Relaxed structures from a DFT study of C on Si's site near the interface of SiO2 on 4H-SiC(11-20)

They can include metastable forms and reference structures, such as a clean host or a free molecule. Learned potentials proposed many of the starting structures, and made any amorphous part.

A periodic cell (C81H4O57Si105, charge -2), relaxed in r2SCAN:
247
Lattice="10.6618 0 0 0 10.0772 0 0.455 0.5969 26.1351" pbc="T T T"
C 8.095 2.212 0.53
C 10.01 7.218 0.542
Si 2.739 0.19 0.649
Si 8.138 0.285 0.615
C 2.815 2.122 0.594
Si 4.545 5.24 0.714
C 4.522 7.128 0.661
Si 6.302 7.693 0.669
C 6.418 9.576 0.653
Si 1.011 2.649 0.774
Si 6.326 2.774 0.772
C 0.921 4.549 0.775
C 6.298 4.641 0.837
Si 9.915 5.351 0.8
Si 1.089 7.902 0.751
C 1.107 9.665 0.899
Si 9.011 2.776 2.128
Si 9.018 7.833 2.099
Si 0.156 0.211 2.222
Si 5.458 0.189 2.168
Si 3.681 2.715 2.175
C 3.654 4.607 2.238
C 7.249 7.149 2.209
Si 3.663 7.776 2.224
C 3.707 9.667 2.213
C 9.024 9.705 2.165
C 0.105 2.108 2.28
C 5.449 2.085 2.263
C 9.014 4.665 2.298
Si 1.882 5.248 2.258
Si 7.234 5.27 2.303
C 1.906 7.121 2.289
Si 2.785 0.203 3.733
Si 8.136 0.225 3.711
C 2.782 2.104 3.743
C 8.125 2.125 3.72
C 9.894 7.171 3.71
Si 6.361 7.779 3.741
C 6.366 9.659 3.74
Si 1.001 2.731 3.784
Si 6.342 2.722 3.771
C 1.006 4.619 3.814
C 6.333 4.615 3.817
Si 4.558 5.247 3.764
Si 9.902 5.271 3.796
C 4.584 7.144 3.76
Si 1.017 7.787 3.775
C 1.008 9.666 3.83
Si 0.131 0.21 5.322
Si 5.462 0.204 5.275
C 0.12 2.106 5.336
C 5.456 2.1 5.319
Si 3.674 2.721 5.279
Si 9.01 2.733 5.277
C 3.677 4.613 5.318
C 9.009 4.626 5.333
Si 1.903 5.252 5.32
Si 7.232 5.251 5.323
C 1.906 7.144 5.329
C 7.24 7.146 5.3
Si 3.685 7.768 5.287
Si 9.015 7.782 5.261
C 3.686 9.656 5.299
C 9.01 9.669 5.289
Si 2.793 0.203 6.83
Si 8.123 0.208 6.82
C 2.789 2.1 6.839
C 8.12 2.105 6.839
Si 6.342 2.723 6.845
Si 4.57 5.243 6.842
Si 9.903 5.25 6.848
C 4.576 7.138 6.838
C 9.904 7.147 6.829
Si 1.022 7.769 6.847
Si 6.352 7.765 6.827
C 6.347 9.653 6.837
Si 1.011 2.727 6.856
C 1.017 4.616 6.873
C 6.345 4.613 6.869
C 1.016 9.656 6.878
Si 5.458 0.201 8.371
Si 10.789 0.205 8.395
C 5.455 2.096 8.398
C 10.784 2.101 8.415
Si 3.675 2.718 8.37
Si 9.008 2.724 8.377
C 3.685 4.608 8.395
C 9.017 4.614 8.395
Si 1.909 5.242 8.396
Si 7.24 5.242 8.388
C 1.912 7.138 8.396
C 7.245 7.137 8.377
Si 3.69 7.758 8.366
Si 9.021 7.765 8.365
C 3.682 9.647 8.384
C 9.01 9.653 8.379
C 2.784 2.088 9.912
C 8.117 2.095 9.93
Si 1.009 2.72 9.95
Si 6.34 2.716 9.934
C 6.356 4.606 9.94
Si 4.579 5.233 9.925
Si 9.912 5.239 9.919
C 4.587 7.127 9.904
C 9.918 7.135 9.916
Si 1.029 7.76 9.926
Si 6.363 7.757 9.906
C 6.343 9.647 9.922
C 1.009 9.652 9.947
Si 2.789 10.271 9.916
Si 8.121 10.276 9.912
C 1.026 4.608 9.95
Si 3.665 2.705 11.438
C 7.277 7.13 11.443
Si 3.702 7.738 11.43
C 5.442 2.092 11.486
C 10.771 2.107 11.523
Si 9 2.717 11.464
C 3.694 4.588 11.474
C 9.032 4.606 11.463
Si 1.926 5.235 11.481
Si 7.253 5.233 11.466
C 1.926 7.13 11.465
Si 9.049 7.761 11.454
C 3.676 9.629 11.463
C 9.005 9.648 11.459
Si 5.442 10.276 11.455
Si 10.781 10.283 11.481
C 2.734 2.058 12.926
C 4.647 7.058 12.91
C 8.083 2.069 13.004
Si 6.329 2.709 13.039
C 6.376 4.593 13.029
Si 4.595 5.18 13.018
Si 9.946 5.252 12.978
C 9.953 7.135 13.008
Si 1.074 7.764 13.016
Si 6.384 7.759 12.953
C 0.997 9.641 13.022
C 6.304 9.65 12.991
Si 8.084 10.248 12.99
Si 2.764 10.254 12.995
Si 1.015 2.747 13.072
C 1.079 4.644 13.062
Si 3.567 2.614 14.449
Si 3.86 7.701 14.41
Si 8.971 2.748 14.455
C 9.031 4.627 14.491
Si 7.278 5.318 14.51
C 2.076 7.225 14.543
C 7.261 7.178 14.503
Si 9.021 7.716 14.534
C 3.719 9.542 14.487
C 8.987 9.574 14.476
Si 10.697 10.234 14.523
C 5.356 2.056 14.565
C 10.717 2.053 14.6
C 3.726 4.516 14.619
Si 1.99 5.344 14.614
Si 5.448 10.24 14.579
H 8.493 9.951 15.379
H 2.878 2.094 15.645
O 4.766 7.291 15.749
O 0.956 5.067 15.84
O 3.057 9.501 15.815
O 6.202 9.492 15.837
O 5.488 2.696 15.881
O 6.426 5.025 15.877
Si 10.009 5.318 15.932
O 9.699 6.931 15.86
O 0.558 9.479 15.878
O 8.445 2.349 15.974
O 0.331 2.437 16.013
Si 4.99 4.28 16.03
Si 6.308 7.845 15.978
Si 1.786 8.423 15.975
Si 9.674 2.796 16.971
O 9.598 4.421 17.235
O 1.67 7.61 17.35
O 7.005 7.513 17.403
O 4.376 4.536 17.486
O 9.662 2.022 18.35
Si 1.788 7.714 18.96
Si 7.171 8.013 18.957
Si 4.59 4.18 19.054
O 3.369 7.974 19.189
O 8.659 8.623 19.205
O 5.919 9.027 19.154
O 3.935 2.769 19.395
O 6.164 4.109 19.359
O 0.679 8.792 19.44
O 3.775 10.371 19.607
O 1.481 6.34 19.764
Si 9.361 2.004 19.947
Si 4.461 8.96 19.859
O 3.863 5.292 19.95
O 6.966 6.842 20.029
O 7.82 2.325 20.233
Si 9.916 9.057 20.176
Si 3.372 1.625 20.371
O 1.771 1.812 20.395
O 9.748 0.547 20.46
O 10.242 3.115 20.709
Si 6.895 3.551 20.708
Si 2.526 5.627 20.796
O 7.708 4.784 21.346
Si 1.04 2.886 21.352
O 1.828 4.298 21.36
O 4.637 8.56 21.405
Si 7.042 6.24 21.539
O 9.947 8.329 21.615
O 5.8 3.123 21.772
O 3.866 1.548 21.895
O 2.967 6.601 22.014
O 5.552 6.221 22.179
Si 4.38 7.317 22.416
O 7.936 7.078 22.542
Si 5.14 2.044 22.792
O 1.007 2.294 22.85
Si 8.951 8.266 22.91
O 6.134 0.871 23.143
O 8.167 9.628 23.091
O 8.068 2.234 23.847
O 4.395 7.896 23.91
O 10.08 3.917 24.024
Si 7.539 0.68 24.15
O 4.546 2.859 24.055
Si 0.857 3.198 24.184
O 2.256 4.04 24.326
O 9.602 7.637 24.296
O 7.575 4.69 24.399
Si 8.662 3.443 24.724
O 0.481 9.116 24.754
Si 3.662 3.663 25.126
C 10.382 8.284 25.178
O 8.907 10.456 25.255
Si 3.953 8.415 25.38
O 6.435 10.539 25.448
O 4.327 5.111 25.522
Si 7.719 5.848 25.538
O 7.353 7.446 25.48
O 3.854 10.041 25.497
O 0.722 2.516 25.634
H 6.011 2.943 25.742
O 2.477 7.815 25.691
O 9.303 5.569 25.788
H 1.89 5.563 26.04

A periodic cell (C81H4O57Si105, charge -1, net moment 1 μB), relaxed in r2SCAN:
247
Lattice="10.6618 0 0 0 10.0772 0 0.455 0.5969 26.1351" pbc="T T T"
C 8.056 2.208 0.51
Si 2.678 0.152 0.559
Si 8.056 0.286 0.576
C 2.769 2.073 0.568
C 4.502 7.109 0.645
Si 6.296 7.682 0.644
C 6.348 9.564 0.615
Si 0.976 2.636 0.74
Si 6.294 2.776 0.747
Si 4.527 5.216 0.695
C 10.028 7.226 0.686
C 0.936 9.474 0.718
C 0.895 4.528 0.754
C 6.29 4.646 0.802
Si 9.891 5.362 0.758
Si 1.137 7.651 0.857
Si 5.393 0.173 2.128
Si 8.974 2.762 2.099
C 8.954 9.684 2.131
Si 0.06 0.172 2.199
C 0.075 2.064 2.238
C 5.416 2.065 2.236
Si 3.653 2.677 2.157
C 3.642 4.565 2.219
C 7.225 7.135 2.2
Si 3.674 7.735 2.227
Si 8.996 7.803 2.171
C 3.594 9.635 2.153
C 8.994 4.653 2.254
Si 1.872 5.172 2.263
Si 7.211 5.256 2.284
C 1.945 7.043 2.353
Si 2.751 0.182 3.717
Si 8.079 0.213 3.688
C 2.754 2.075 3.725
C 8.096 2.108 3.695
C 9.875 7.14 3.743
Si 6.34 7.756 3.737
C 0.978 9.625 3.748
C 6.304 9.639 3.704
Si 0.971 2.692 3.766
Si 6.312 2.701 3.754
C 0.979 4.577 3.8
C 6.314 4.593 3.795
Si 4.54 5.216 3.756
Si 9.874 5.239 3.779
C 4.573 7.118 3.757
Si 0.995 7.737 3.795
Si 0.094 0.182 5.285
Si 5.429 0.183 5.262
C 0.094 2.074 5.31
C 5.431 2.077 5.301
Si 3.651 2.697 5.271
Si 8.982 2.708 5.264
C 3.655 4.589 5.302
C 8.987 4.598 5.313
Si 1.88 5.217 5.316
Si 7.209 5.226 5.312
C 1.886 7.114 5.328
C 7.219 7.123 5.291
Si 3.665 7.739 5.286
Si 8.989 7.754 5.279
C 3.651 9.629 5.271
C 8.972 9.644 5.258
Si 2.769 0.18 6.817
Si 8.098 0.187 6.809
C 2.768 2.076 6.824
C 8.099 2.082 6.822
Si 0.989 2.699 6.844
Si 6.321 2.701 6.836
Si 4.551 5.219 6.837
Si 9.881 5.224 6.84
C 4.555 7.115 6.829
C 9.883 7.122 6.83
Si 1 7.741 6.849
Si 6.331 7.742 6.824
C 0.989 9.63 6.836
C 6.321 9.631 6.817
C 0.995 4.589 6.859
C 6.326 4.591 6.854
C 5.438 2.075 8.385
C 10.767 2.078 8.398
Si 3.658 2.696 8.364
Si 8.99 2.701 8.369
C 3.668 4.586 8.384
C 8.999 4.591 8.381
Si 1.892 5.218 8.391
Si 7.223 5.22 8.382
C 1.895 7.115 8.388
C 7.226 7.116 8.369
Si 3.672 7.736 8.365
Si 9.002 7.742 8.368
C 3.661 9.625 8.367
C 8.99 9.631 8.361
Si 5.439 10.257 8.364
Si 10.768 10.26 8.377
C 2.772 2.068 9.903
C 8.104 2.075 9.917
Si 0.997 2.699 9.943
Si 6.327 2.696 9.929
C 1.013 4.587 9.94
C 6.343 4.586 9.93
Si 4.566 5.213 9.921
Si 9.898 5.218 9.912
C 4.572 7.107 9.899
C 9.903 7.115 9.91
Si 1.015 7.739 9.925
Si 6.349 7.737 9.908
C 0.995 9.631 9.926
C 6.328 9.627 9.912
Si 2.775 10.251 9.911
Si 8.107 10.256 9.905
Si 3.656 2.687 11.436
C 7.266 7.113 11.443
Si 3.693 7.719 11.435
C 8.995 9.63 11.447
C 5.433 2.074 11.479
C 10.763 2.088 11.512
Si 8.991 2.698 11.457
C 3.685 4.57 11.467
C 9.023 4.587 11.453
Si 1.917 5.217 11.477
Si 7.244 5.215 11.461
C 1.917 7.112 11.461
Si 9.039 7.742 11.453
C 3.666 9.611 11.456
Si 5.432 10.258 11.454
Si 10.772 10.264 11.473
C 2.73 2.042 12.924
C 4.64 7.043 12.915
C 8.076 2.053 12.992
Si 6.323 2.693 13.036
C 6.371 4.577 13.022
Si 4.589 5.165 13.017
Si 9.943 5.236 12.97
C 9.948 7.119 13.001
Si 1.071 7.748 13.02
Si 6.377 7.744 12.963
C 0.993 9.625 13.013
C 6.297 9.634 12.991
Si 2.761 10.236 12.997
Si 8.077 10.232 12.985
Si 1.01 2.73 13.068
C 1.076 4.628 13.056
Si 8.965 2.734 14.443
Si 3.867 7.684 14.43
Si 3.564 2.598 14.451
C 9.032 4.613 14.479
Si 7.284 5.307 14.5
C 7.261 7.168 14.514
Si 9.021 7.703 14.53
C 3.719 9.525 14.494
C 8.984 9.56 14.467
Si 10.693 10.219 14.518
C 5.353 2.04 14.566
C 10.71 2.038 14.592
C 3.725 4.501 14.617
Si 1.989 5.33 14.615
C 2.076 7.211 14.553
Si 5.449 10.223 14.59
H 8.491 9.938 15.37
H 2.869 2.079 15.644
O 0.955 5.048 15.838
O 4.784 7.279 15.769
O 3.057 9.487 15.821
O 6.21 9.478 15.849
O 5.483 2.686 15.88
O 6.444 5.006 15.867
Si 10.008 5.305 15.924
O 9.706 6.92 15.851
O 0.555 9.467 15.871
O 8.431 2.338 15.958
O 0.318 2.426 16.004
Si 5.004 4.274 16.021
Si 6.329 7.833 16.019
Si 1.783 8.413 15.989
Si 9.657 2.788 16.957
O 9.585 4.413 17.223
O 1.671 7.629 17.384
O 4.436 4.571 17.486
O 7.044 7.525 17.458
O 9.633 2.025 18.341
Si 1.836 7.773 18.99
Si 7.293 8.072 19.003
Si 4.675 4.243 19.052
O 3.426 8.023 19.174
O 8.76 8.764 19.167
O 5.995 9.024 19.206
O 4.057 2.812 19.375
O 6.243 4.247 19.41
O 0.76 8.878 19.485
O 3.854 10.416 19.589
O 1.541 6.423 19.843
Si 9.383 2.082 19.942
O 3.916 5.341 19.934
Si 4.517 8.997 19.861
O 7.275 6.993 20.199
Si 9.986 9.167 20.197
Si 3.42 1.681 20.312
O 1.82 1.888 20.306
O 7.852 2.409 20.276
O 9.812 0.654 20.505
O 10.299 3.212 20.641
Si 6.95 3.652 20.757
Si 2.603 5.659 20.814
Si 1.084 2.935 21.291
O 1.899 4.328 21.37
O 7.814 4.827 21.437
O 4.65 8.611 21.416
Si 7.317 6.34 21.693
O 10.005 8.471 21.654
O 5.828 3.205 21.796
O 3.85 1.637 21.857
O 3.131 6.554 22.056
O 5.8 6.396 22.277
Si 4.503 7.353 22.418
Si 5.128 2.096 22.75
O 0.996 2.3 22.782
O 8.314 6.996 22.784
Si 9.134 8.389 23.04
O 6.054 0.863 23.094
O 8.066 9.571 23.103
O 7.942 2.246 23.79
O 4.423 7.9 23.923
O 4.529 2.861 24.046
O 10.04 3.845 24.04
Si 7.433 0.675 24.096
Si 0.827 3.144 24.149
O 2.207 4.014 24.325
O 10.169 8.245 24.329
O 7.549 4.678 24.397
Si 8.597 3.403 24.683
Si 3.623 3.647 25.099
O 8.799 10.547 25.189
O 7.392 7.475 25.45
Si 3.923 8.372 25.362
O 3.756 10.003 25.423
O 6.338 10.504 25.416
O 4.282 5.087 25.523
Si 7.722 5.864 25.496
O 0.73 2.437 25.608
C 10.35 8.713 25.596
O 0.561 9.854 25.612
H 5.978 2.939 25.72
O 9.328 5.688 25.676
O 2.434 7.75 25.669
H 1.879 5.519 26.018

A periodic cell (C81H4O57Si105, charge -1, net moment 1 μB), relaxed in r2SCAN:
247
Lattice="10.6618 0 0 0 10.0772 0 0.455 0.5969 26.1351" pbc="T T T"
C 8.118 2.055 0.5
C 2.833 2.111 0.58
C 9.901 7.279 0.634
Si 6.318 7.591 0.623
Si 1.023 7.875 0.553
C 6.459 9.488 0.598
Si 8.193 0.121 0.693
Si 2.832 0.181 0.663
C 0.886 4.537 0.741
Si 4.551 5.188 0.709
C 4.529 7.072 0.657
Si 1.006 2.63 0.763
Si 6.33 2.678 0.762
C 6.312 4.55 0.815
Si 9.873 5.371 0.751
C 1.134 9.666 0.854
Si 9.014 2.726 2.126
Si 5.471 0.134 2.165
Si 0.127 0.196 2.242
Si 3.69 2.687 2.175
C 3.651 4.569 2.224
Si 1.868 5.225 2.227
C 1.878 7.088 2.217
C 7.237 7.099 2.2
Si 3.638 7.719 2.205
Si 9.017 7.775 2.221
C 3.71 9.627 2.215
C 5.458 2.026 2.258
C 0.102 2.085 2.274
C 9.001 4.62 2.252
Si 7.226 5.215 2.291
C 9.014 9.657 2.261
Si 2.801 0.177 3.74
C 2.786 2.073 3.734
C 8.122 2.093 3.72
C 4.565 7.108 3.75
Si 1.023 7.734 3.733
Si 6.343 7.729 3.736
C 6.361 9.613 3.736
Si 8.123 0.198 3.761
Si 1.004 2.707 3.781
Si 6.34 2.685 3.774
C 1.005 4.587 3.792
C 6.324 4.576 3.804
Si 4.548 5.213 3.759
Si 9.895 5.22 3.781
C 9.896 7.119 3.757
C 1.027 9.629 3.779
Si 0.136 0.177 5.304
Si 5.458 0.169 5.279
C 0.123 2.073 5.323
C 5.454 2.064 5.314
Si 3.675 2.692 5.281
Si 9.01 2.702 5.28
C 3.672 4.582 5.309
C 9.005 4.588 5.319
Si 1.898 5.222 5.308
Si 7.226 5.214 5.318
C 1.901 7.114 5.306
C 7.233 7.109 5.293
Si 3.678 7.732 5.285
Si 9.011 7.741 5.29
C 3.683 9.622 5.296
C 9.013 9.633 5.305
Si 2.794 0.174 6.831
Si 8.125 0.178 6.835
C 2.789 2.07 6.833
C 8.12 2.074 6.836
Si 6.342 2.692 6.846
Si 4.567 5.213 6.839
Si 9.9 5.218 6.844
C 4.571 7.108 6.832
C 9.902 7.114 6.839
Si 1.02 7.736 6.837
Si 6.348 7.733 6.827
C 6.347 9.622 6.833
Si 1.011 2.698 6.852
C 1.015 4.587 6.86
C 6.343 4.582 6.861
C 1.016 9.625 6.855
C 5.455 2.069 8.395
C 10.785 2.074 8.406
Si 3.676 2.692 8.369
Si 9.008 2.697 8.378
C 3.683 4.581 8.388
C 9.015 4.586 8.388
Si 1.908 5.215 8.39
Si 7.238 5.215 8.386
C 1.91 7.111 8.387
C 7.242 7.11 8.375
Si 3.688 7.731 8.366
Si 9.019 7.736 8.374
C 3.681 9.62 8.38
C 9.011 9.625 8.383
Si 5.457 10.251 8.373
Si 10.789 10.255 8.387
C 2.785 2.065 9.908
C 8.117 2.072 9.927
Si 1.01 2.696 9.947
Si 6.341 2.693 9.934
C 1.026 4.585 9.942
C 6.356 4.582 9.935
Si 4.579 5.21 9.921
Si 9.911 5.215 9.916
C 4.585 7.104 9.902
C 9.917 7.111 9.918
Si 1.028 7.736 9.924
Si 6.362 7.733 9.909
C 1.01 9.628 9.936
C 6.343 9.623 9.922
Si 2.789 10.248 9.917
Si 8.121 10.253 9.917
Si 3.666 2.685 11.437
C 7.276 7.111 11.446
Si 3.703 7.718 11.432
C 5.443 2.073 11.486
C 10.772 2.087 11.518
Si 9.001 2.697 11.463
C 3.694 4.569 11.466
C 9.032 4.585 11.459
Si 1.926 5.216 11.477
Si 7.254 5.213 11.463
C 1.927 7.11 11.464
Si 9.049 7.741 11.457
C 3.676 9.609 11.463
C 9.005 9.628 11.459
Si 5.442 10.257 11.458
Si 10.782 10.263 11.477
C 2.736 2.04 12.924
C 4.647 7.043 12.914
C 8.083 2.053 13.001
Si 6.33 2.694 13.041
C 6.377 4.578 13.026
Si 4.595 5.165 13.009
Si 9.948 5.235 12.974
C 9.954 7.118 13.008
Si 1.075 7.748 13.019
Si 6.383 7.745 12.96
C 0.999 9.624 13.018
C 6.304 9.635 12.996
Si 2.766 10.237 12.998
Si 8.084 10.232 12.992
Si 1.017 2.73 13.069
C 1.081 4.628 13.057
Si 3.567 2.6 14.447
Si 3.864 7.686 14.421
Si 8.971 2.735 14.451
C 9.035 4.614 14.487
Si 7.285 5.307 14.504
C 7.265 7.168 14.511
Si 9.025 7.704 14.533
C 3.722 9.527 14.496
C 8.989 9.561 14.474
Si 10.698 10.222 14.518
C 5.355 2.046 14.572
C 10.717 2.041 14.596
C 3.724 4.505 14.601
Si 1.99 5.331 14.61
C 2.077 7.213 14.554
Si 5.45 10.228 14.589
H 8.498 9.938 15.378
H 2.871 2.088 15.643
O 0.96 5.053 15.839
O 4.776 7.277 15.76
O 3.061 9.485 15.826
O 6.208 9.48 15.848
O 5.474 2.7 15.887
O 6.436 5.015 15.871
Si 10.013 5.309 15.927
O 9.705 6.922 15.86
O 0.56 9.477 15.875
O 8.444 2.339 15.972
O 0.331 2.425 16.01
Si 4.988 4.29 16.002
Si 6.317 7.834 15.995
Si 1.782 8.417 15.985
Si 9.674 2.792 16.961
O 9.599 4.415 17.231
O 4.363 4.616 17.443
O 7.008 7.521 17.44
O 1.64 7.642 17.386
O 9.659 2.036 18.355
Si 4.583 4.248 18.996
Si 1.769 7.769 18.991
Si 7.207 8.083 18.97
O 3.356 8.02 19.207
O 8.675 8.762 19.17
O 5.916 9.049 19.165
O 3.967 2.804 19.279
O 6.161 4.224 19.32
O 0.679 8.858 19.501
O 3.768 10.415 19.622
O 1.471 6.41 19.826
Si 9.339 2.074 19.94
O 3.842 5.311 19.937
Si 4.457 9.001 19.861
O 7.136 6.985 20.142
Si 3.309 1.714 20.247
O 1.713 1.931 20.247
O 7.786 2.384 20.206
Si 9.9 9.154 20.194
O 9.733 0.639 20.517
Si 6.888 3.641 20.649
O 10.201 3.197 20.713
Si 2.532 5.665 20.813
Si 1.017 2.942 21.307
O 7.747 4.811 21.332
O 1.817 4.344 21.38
O 4.644 8.606 21.409
Si 7.176 6.293 21.608
O 5.777 3.232 21.722
O 9.868 8.454 21.653
O 3.713 1.761 21.806
O 3.047 6.593 22.039
O 5.671 6.31 22.208
Si 4.443 7.349 22.414
Si 4.99 2.206 22.672
O 8.142 6.95 22.711
O 1.016 2.274 22.783
O 5.914 0.934 22.972
Si 8.982 8.299 23.008
O 7.947 9.513 23.195
Si 7.186 0.652 23.924
O 8.145 1.961 23.921
O 4.47 7.935 23.903
O 4.538 2.908 24.033
O 10.049 3.755 24.04
Si 0.863 3.101 24.167
O 2.225 3.999 24.322
O 9.913 8.12 24.338
O 7.57 4.481 24.421
Si 8.664 3.261 24.749
Si 3.636 3.674 25.125
O 7.275 7.313 25.389
Si 3.96 8.351 25.377
O 6.502 10.483 25.383
O 4.316 5.109 25.501
Si 7.703 5.729 25.485
O 3.905 9.991 25.533
O 0.761 2.426 25.632
O 2.493 7.698 25.609
C 9.624 8.553 25.613
O 9.356 9.917 25.609
H 6.002 2.837 25.743
O 9.314 5.62 25.67
O 1.159 9.838 25.654
H 1.867 5.545 26.011

A periodic cell (C81H4O57Si105, net moment 2 μB), relaxed in r2SCAN:
247
Lattice="10.6618 0 0 0 10.0772 0 0.455 0.5969 26.1351" pbc="T T T"
C 8.139 2.088 0.508
Si 2.824 0.181 0.631
Si 8.248 0.172 0.65
C 2.846 2.087 0.589
C 4.545 7.09 0.641
Si 6.354 7.612 0.638
C 6.527 9.5 0.554
Si 4.58 5.198 0.717
Si 1.035 2.6 0.774
Si 6.355 2.705 0.763
C 0.942 4.482 0.779
C 6.348 4.582 0.811
Si 9.931 5.269 0.843
Si 1.097 7.765 0.762
C 1.162 9.578 0.948
C 10.1 7.079 0.956
Si 5.507 0.143 2.15
Si 3.714 2.675 2.187
Si 9.028 2.699 2.155
C 3.69 4.564 2.238
C 7.255 7.095 2.22
Si 3.708 7.722 2.228
C 3.727 9.622 2.191
C 9.041 9.646 2.227
Si 0.15 0.177 2.296
C 5.484 2.033 2.254
C 0.131 2.051 2.28
C 9.014 4.571 2.299
Si 1.907 5.182 2.264
Si 7.248 5.206 2.312
C 1.946 7.075 2.295
Si 9.025 7.76 2.265
C 2.809 2.061 3.741
C 8.14 2.069 3.733
C 6.376 9.606 3.729
Si 2.826 0.166 3.751
Si 8.14 0.183 3.761
Si 1.027 2.688 3.801
Si 6.361 2.676 3.788
C 1.026 4.572 3.813
C 6.349 4.566 3.819
Si 4.577 5.2 3.784
Si 9.911 5.203 3.818
C 4.597 7.098 3.766
C 9.911 7.107 3.811
Si 1.036 7.719 3.806
Si 6.37 7.723 3.764
C 1.046 9.607 3.819
Si 0.147 0.167 5.339
Si 5.477 0.163 5.29
C 0.14 2.061 5.335
C 5.473 2.056 5.32
Si 3.694 2.682 5.298
Si 9.026 2.687 5.302
C 3.692 4.571 5.322
C 9.022 4.574 5.343
Si 1.919 5.205 5.34
Si 7.246 5.204 5.342
C 1.925 7.098 5.339
C 7.25 7.101 5.313
Si 3.701 7.723 5.308
Si 9.024 7.731 5.334
C 3.703 9.612 5.3
C 9.025 9.621 5.309
Si 2.809 0.166 6.846
Si 8.136 0.17 6.849
C 2.804 2.061 6.841
C 8.134 2.064 6.847
C 4.587 7.099 6.846
Si 6.362 7.725 6.85
C 6.36 9.613 6.839
Si 1.026 2.688 6.872
Si 6.357 2.684 6.862
C 1.03 4.576 6.877
C 6.358 4.573 6.874
Si 4.583 5.204 6.86
Si 9.915 5.207 6.872
C 9.918 7.104 6.867
Si 1.034 7.726 6.871
C 1.031 9.614 6.874
C 5.467 2.062 8.402
C 10.796 2.066 8.416
Si 3.688 2.685 8.384
Si 9.02 2.689 8.395
C 3.696 4.574 8.399
C 9.027 4.577 8.404
Si 1.921 5.207 8.412
Si 7.251 5.207 8.405
C 1.924 7.103 8.405
C 7.255 7.103 8.389
Si 3.7 7.724 8.383
Si 9.03 7.729 8.4
C 3.693 9.613 8.387
C 9.021 9.618 8.392
Si 5.469 10.245 8.386
Si 10.799 10.248 8.407
C 2.795 2.059 9.915
C 8.126 2.066 9.935
Si 6.35 2.688 9.948
C 6.365 4.577 9.945
Si 4.589 5.204 9.936
Si 9.922 5.21 9.935
C 4.596 7.098 9.91
C 9.927 7.105 9.934
Si 1.038 7.73 9.942
Si 6.371 7.728 9.924
C 1.02 9.622 9.948
C 6.352 9.618 9.929
Si 2.798 10.243 9.928
Si 8.13 10.248 9.93
Si 1.02 2.691 9.961
C 1.035 4.578 9.954
Si 3.674 2.682 11.447
Si 3.709 7.715 11.441
C 5.45 2.068 11.494
C 10.779 2.083 11.525
Si 9.008 2.693 11.475
C 3.701 4.564 11.473
C 9.039 4.581 11.469
Si 1.935 5.212 11.49
Si 7.262 5.209 11.477
C 1.934 7.106 11.473
C 7.284 7.107 11.455
Si 9.055 7.737 11.473
C 3.684 9.605 11.469
C 9.012 9.624 11.468
Si 5.449 10.253 11.468
Si 10.788 10.26 11.489
C 2.741 2.038 12.929
C 4.653 7.04 12.915
C 8.089 2.051 13.008
C 6.383 4.574 13.033
Si 4.601 5.162 13.016
Si 9.954 5.234 12.985
C 9.958 7.117 13.018
Si 1.078 7.747 13.026
Si 6.388 7.742 12.967
C 1.004 9.623 13.026
C 6.31 9.633 13.003
Si 2.77 10.235 13.004
Si 8.088 10.23 13.001
Si 1.023 2.728 13.077
Si 6.335 2.692 13.052
C 1.085 4.625 13.064
Si 3.861 7.684 14.415
Si 3.571 2.598 14.454
Si 8.977 2.735 14.456
C 9.04 4.615 14.494
Si 7.291 5.305 14.511
C 2.078 7.211 14.55
C 7.266 7.165 14.516
Si 9.025 7.706 14.544
C 3.726 9.526 14.497
C 8.992 9.562 14.483
Si 10.701 10.223 14.527
C 5.359 2.045 14.583
C 10.722 2.041 14.601
C 3.727 4.503 14.6
Si 1.995 5.33 14.615
Si 5.453 10.226 14.597
H 8.5 9.94 15.387
H 2.87 2.087 15.647
O 0.964 5.058 15.845
O 4.763 7.266 15.752
O 3.064 9.482 15.825
O 5.469 2.702 15.898
O 6.439 5.012 15.876
Si 10.018 5.316 15.933
O 9.704 6.927 15.871
O 0.564 9.476 15.882
O 6.204 9.47 15.853
O 8.447 2.343 15.976
O 0.337 2.432 16.012
Si 4.987 4.296 16
Si 6.3 7.823 15.987
Si 1.785 8.414 15.976
Si 9.679 2.805 16.958
O 9.601 4.426 17.237
O 4.345 4.647 17.428
O 6.947 7.493 17.445
O 1.647 7.621 17.367
O 9.667 2.059 18.356
Si 7.159 8.141 18.928
Si 4.546 4.304 18.985
Si 1.723 7.814 18.964
O 8.605 8.887 19.002
O 5.852 9.081 19.139
O 3.301 8.064 19.226
O 3.994 2.833 19.268
O 6.117 4.344 19.345
O 0.624 8.936 19.384
O 3.711 10.458 19.653
O 1.393 6.491 19.845
Si 9.303 2.124 19.925
O 3.745 5.34 19.906
Si 4.407 9.046 19.861
Si 9.829 9.225 20.033
Si 3.279 1.782 20.234
O 1.687 2.03 20.215
O 7.749 2.458 20.157
O 7.179 7.105 20.163
O 9.678 0.678 20.498
Si 6.868 3.714 20.634
O 10.149 3.232 20.735
Si 2.461 5.724 20.803
Si 0.978 3.004 21.299
O 7.742 4.877 21.322
O 1.738 4.423 21.405
O 9.715 8.419 21.428
O 4.618 8.653 21.413
Si 7.156 6.35 21.591
O 5.787 3.286 21.733
O 3.667 1.869 21.798
O 3.01 6.637 22.029
O 5.64 6.344 22.164
Si 4.41 7.379 22.386
Si 4.96 2.272 22.652
O 8.081 7.008 22.749
O 1.006 2.311 22.767
Si 8.895 8.388 22.812
O 5.838 0.971 22.963
O 7.915 9.636 23.043
Si 7.136 0.706 23.87
O 8.081 2.026 23.917
O 4.438 7.918 23.903
O 4.552 2.953 24.041
O 10.064 3.759 24.077
O 9.923 8.413 24.09
Si 0.875 3.097 24.17
O 2.225 4.005 24.345
O 7.626 4.561 24.439
O 0.75 10.031 24.443
C 10.331 9.569 24.653
Si 8.661 3.295 24.75
Si 3.639 3.683 25.136
O 6.521 10.443 25.343
O 7.424 7.395 25.443
Si 3.958 8.382 25.361
O 4.309 5.116 25.536
Si 7.79 5.792 25.514
O 3.891 10.021 25.485
O 9.396 10.095 25.454
O 0.79 2.401 25.639
O 2.43 7.84 25.61
H 6.039 2.86 25.735
O 9.402 5.689 25.702
H 1.878 5.507 26.031
